Calculations on a cadmium–cadmium defect pair (Cd<sub>Ga</sub>–Cd<sub>Ga</sub>) in GaP (charge -1, spin 1/2, about C2v symmetry, nucleus: P with 2 Ga at 2.30 Å and 2 Cd at 2.52 Å, with the most spin) with r²SCAN on HSE06 geometries (remark: the isotropic part lacks core polarization) yield an isotropic hfcc a(³¹P) of 107 MHz and an axial hyperfine parameter b of phosphorus-31 (with A∥ = a + 2b) of 106 MHz.